We ran r2SCAN+SOC on tetragonal ZnTe (100) in #136 (thickness t = 7.4 Å) and found that its calculated VBM–CBM gap is 0.97 eV. In experiments on bulk ZnTe (F-43m), the band gap is 2.26 eV (298 K).

When tetragonal AgCu₇ in #123 is calculated with hybrid DFT (HSE06), the calculated VBM–CBM gap is 0.00 eV.